ilmenite-type ZnGeO3 [R-3], Nb substituting for Ge, 25% Nb; PBEsol+DMFT; maximum dynamically screened moment of a d shell in the paramagnetic state 0.731 μ_B; maximum short-time (τ = 0) d-shell moment 1.481 μ_B
Li2NbVSe4 [P-6m2], Na substituting for Li, 1 in 8; GW (G0W0 from PBEsol); computed widest gap in the density of states around EF 0.704 eV; computed E_LUMO − E_HOMO 0.704 eV
Sr2Mn2OSe2F2 [I4/mmm], P at the Se position, 1/8 substitution; DFT (r2SCAN); length of lattice vector a 4.108 Å; c 18.95 Å; average distance from the impurity site to the 4 nearest atoms 2.551 Å; relative change in volume per atom -1.102 %
CaThBr6 [Pmma], two-dimensional crystal, 2 monolayers; r2SCAN+D3(BJ) (remark: doubtful: the cell may not be fully relaxed); computed band gap 2.62 eV
Ba2Bi2O7 [Imma], Cs at the Ba position (site 2 of 2), 1/8 substitution; DFT (r2SCAN); ΔE_sub 5.34 eV
Hf2VN3 [P-3m1], (10-10) surface, 10.8 Å film; DFT (r2SCAN) (remark: doubtful); work function Φ 3.74 eV
KCuF3 [Pm-3m]; AM05; mean density of states in a window of roughly ±0.4 eV centred on EF 0.335 states/eV per atom
CsLiTeCl6 [P312], (11-20) surface plane, film thickness 9.9 Å; DFT-PBEsol; electron affinity χ 4.99 eV
filled beta-Mn-type Mo3Pt2N, (0 0 1) surface plane, film thickness 6.8 Å; MACE-MPA-0 (machine-learned potential); surface energy σ 2.50 J m-2
Ti4TaRu [C2/m]; hybrid DFT (HSE06); computed band gap 0.00 eV
Y2BiO2 [I4/mmm], In at the Y position, 1/10 substitution; DFT (r2SCAN); length of lattice vector a 3.860 Å; c 13.53 Å; average distance from the impurity site to the 4 nearest atoms 2.260 Å; relative change in volume per atom -0.081 %
ZrGeO4 (zirconium germanate) [I4_1/a], (1 0 1) surface plane, film thickness 13.3 Å; hybrid DFT (HSE06); computed band gap 5.23 eV